With r²SCAN+rVV10, we obtain for BiCu$_4$O$_4$ (No. 12) a site magnetic moment (max.) of 0.61 Bohr magnetons, a spontaneous magnetization of 0.00 T and an energy of the lowest non-ferromagnetic order relative to the ferromagnetic state of -15 meV per magnetic atom.